DFT results

We ran r2SCAN+rVV10 on zirconium replacing titanium (Zr_Ti) in tetragonal NbTi2Si2 (P4/mbm, No. 127) (on 1 of 12 sublattice sites) (remark: doubtful: it includes the strain energy of another functional's geometry) and found that its substitution energy E_sub is 0.01 eV.
We ran PET-OMat-S (machine-learned potential) on tellurium replacing phosphorus (Te_P) (next to 3 Cu and 6 Mn) in hexagonal Mn3Cu9La2P7 (P-6, No. 174) (on 1 of 14 sublattice sites) (remark: not the ground state) and found that its substitution energy E_sub is 1.25 eV.
We ran SCAN on zirconium replacing aluminum (Zr_Al) in A15 AlMo3 (Pm-3n, No. 223) (on 1 of 8 sublattice sites) (remark: doubtful: it includes the strain energy of another functional's geometry) and found that its substitution energy E_sub is 2.08 eV.
We ran AM05 on cobalt replacing nickel (Co_Ni) in tetragonal NiTi2B2 (P4/mbm, No. 127) (on 1 of 8 sublattice sites) (remark: doubtful: it includes the strain energy of another functional's geometry) and found that its substitution energy E_sub is -0.25 eV.